{"formula": "Hg2V2O7", "sg": "C2/m", "xc": "DFT (r2SCAN)", "absorption edge at α = 10 μm⁻¹ [eV]": 2.529, "reflectivity R(λ = 589 nm) [%]": 20.04, "index of refraction at 589 nm": 2.621, "extinction coefficient κ (λ = 589 nm)": 0.001, "index of refraction at 193 nm": 1.745, "extinction coefficient κ (λ = 193 nm)": 1.408}
{"formula": "PbCaZnS3", "sg": "Cmcm", "xc": "DFT-PBEsol", "absorption edge at α = 10 μm⁻¹ [eV]": 2.704, "reflectivity R(λ = 589 nm) [%]": 28.45, "index of refraction at 589 nm": 3.285, "extinction coefficient κ (λ = 589 nm)": 0.053, "index of refraction at 193 nm": 1.278, "extinction coefficient κ (λ = 193 nm)": 1.744}
{"formula": "rutile GeO2", "sg": "P42/mnm", "xc": "DFT (r2SCAN)", "absorption edge at α = 10 μm⁻¹ [eV]": 4.957, "reflectivity R(λ = 589 nm) [%]": 11.21, "index of refraction at 589 nm": 2.007, "extinction coefficient κ (λ = 589 nm)": 0.000, "index of refraction at 193 nm": 2.256, "extinction coefficient κ (λ = 193 nm)": 0.266, "experimental value": "refractive index = 2.016 (crystalline, 6-coordinated Ge, at 589 nm, mean over crystal directions if anisotropic)"}
{"formula": "CsAsF4", "sg": "C2", "xc": "DFT (r2SCAN)", "absorption edge at α = 10 μm⁻¹ [eV]": 5.564, "reflectivity R(λ = 589 nm) [%]": 4.490, "index of refraction at 589 nm": 1.538, "extinction coefficient κ (λ = 589 nm)": 0.000, "index of refraction at 193 nm": 1.638, "extinction coefficient κ (λ = 193 nm)": 0.077}
{"formula": "LiAgAl2Sn2Se8", "sg": "Imm2", "xc": "hybrid DFT (HSE06)", "absorption edge at α = 10 μm⁻¹ [eV]": 2.805, "reflectivity R(λ = 589 nm) [%]": 24.21, "index of refraction at 589 nm": 2.881, "extinction coefficient κ (λ = 589 nm)": 0.376, "index of refraction at 193 nm": 2.292, "extinction coefficient κ (λ = 193 nm)": 2.393}
{"formula": "ordered RbAlSe1.5S0.5", "sg": "P1", "xc": "DFT (r2SCAN)", "absorption edge at α = 10 μm⁻¹ [eV]": 4.450, "reflectivity R(λ = 589 nm) [%]": 12.31, "index of refraction at 589 nm": 2.081, "extinction coefficient κ (λ = 589 nm)": 0.000, "index of refraction at 193 nm": 2.620, "extinction coefficient κ (λ = 193 nm)": 1.506}
{"formula": "YGa3Al2N6", "sg": "P2", "xc": "DFT (r2SCAN)", "absorption edge at α = 10 μm⁻¹ [eV]": 3.995, "reflectivity R(λ = 589 nm) [%]": 17.35, "index of refraction at 589 nm": 2.428, "extinction coefficient κ (λ = 589 nm)": 0.000, "index of refraction at 193 nm": 2.826, "extinction coefficient κ (λ = 193 nm)": 1.431}
{"formula": "SrCdH4F8", "sg": "F222", "xc": "DFT (r2SCAN)", "absorption edge at α = 10 μm⁻¹ [eV]": 7.544, "reflectivity R(λ = 589 nm) [%]": 3.020, "index of refraction at 589 nm": 1.421, "extinction coefficient κ (λ = 589 nm)": 0.000, "index of refraction at 193 nm": 1.545, "extinction coefficient κ (λ = 193 nm)": 0.000}
{"formula": "CsHg2TlTe4", "sg": "I222", "xc": "DFT-PBEsol", "absorption edge at α = 10 μm⁻¹ [eV]": 1.456, "reflectivity R(λ = 589 nm) [%]": 37.91, "index of refraction at 589 nm": 3.775, "index of refraction at 193 nm": 1.298, "extinction coefficient κ (λ = 193 nm)": 1.686}
{"formula": "ordered Ba0.5Sr0.5BiCuS3", "sg": "Amm2", "xc": "hybrid DFT (HSE06)", "absorption edge at α = 10 μm⁻¹ [eV]": 3.003, "reflectivity R(λ = 589 nm) [%]": 24.74, "index of refraction at 589 nm": 2.979, "extinction coefficient κ (λ = 589 nm)": 0.000, "index of refraction at 193 nm": 1.995, "extinction coefficient κ (λ = 193 nm)": 2.475}
{"formula": "GeSiN2O", "sg": "Cc", "xc": "DFT-PBEsol", "absorption edge at α = 10 μm⁻¹ [eV]": 5.161, "reflectivity R(λ = 589 nm) [%]": 11.19, "index of refraction at 589 nm": 2.006, "extinction coefficient κ (λ = 589 nm)": 0.000, "index of refraction at 193 nm": 2.324, "extinction coefficient κ (λ = 193 nm)": 0.622}
{"formula": "ordered Sn0.5Si0.5STe", "sg": "P21", "xc": "MS0", "absorption edge at α = 10 μm⁻¹ [eV]": 2.025, "reflectivity R(λ = 589 nm) [%]": 28.32, "index of refraction at 589 nm": 3.160, "extinction coefficient κ (λ = 589 nm)": 0.574, "index of refraction at 193 nm": 2.044, "extinction coefficient κ (λ = 193 nm)": 1.872}